r²SCAN gives the (001) face of magnesium monoxide (MgO) (slab thickness = 8.4 Å) an electron affinity (EA) of 1.20 eV. Experimentally, MgO (Fm-3m) has an electron affinity of 0.85 eV.
r²SCAN predicts that the rhombohedral germanium(II) telluride (11-20) surface (slab thickness = 8.3 Å) has an electron affinity (EA) of 4.01 eV. Experimentally, GeTe (R3m) has an electron affinity of 4.2 eV (2e+20 carriers per cm³, from Al-Al2O3-GeTe junction, tunnelling).
r2SCAN+rVV10 predicts that a sheet of HAlO2 (Cmc21) (2 layers) has an electron affinity (EA) of 0.88 eV.
vdW-DF2 gives the (110) face of altaite (lead monotelluride) (slab thickness = 9.2 Å) an electron affinity (EA) of 3.98 eV. As measured, PbTe (cubic, Fm-3m) has an electron affinity of 4.6 eV (298 K).
GGA-PBEsol predicts that the B3 zinc monoxide (110) surface (slab thickness = 6.4 Å) has an electron affinity (EA) of 4.70 eV. As measured, ZnO (phase not stated) has an electron affinity of 4.1 eV (from conduction band level).
GGA-PBEsol gives the rhombohedral Cd2 S3 Se2 Zn3 (11-20) surface (R3m) (slab thickness = 5.9 Å) an electron affinity (EA) of 3.76 eV.
r²SCAN predicts that the trigonal Al1 As4 B1 Ga2 (11-20) surface (P3m1) (slab thickness = 7.7 Å) has an electron affinity (EA) of 3.97 eV.
rev-vdW-DF2 gives a sheet of rhombohedral dithallium oxide (Tl2O) (R-3m) (layer number N = 1) an electron affinity (EA) of 4.00 eV.
HSE predicts that a (110) film of tin platinum telluride SnPtTe4 (~11 Å slab cut parallel to {100} of the cubic parent structure, with Ti occupying the outermost Pt sites) has an electron affinity (EA) of 4.52 eV.
r²SCAN gives the cubic aluminum monophosphide (110) surface (slab thickness = 5.8 Å) an electron affinity (EA) of 5.12 eV.
PW91 predicts that the (11-20) surface of Ga2AlP3 (P3m1) (3.8 Å film) has an electron affinity (EA) of 3.80 eV.
DFT-LDA gives the (010) face of monoclinic hafnium zirconate (HfZrO4) (Pc) (slab thickness = 10.1 Å) an electron affinity (EA) of 3.88 eV.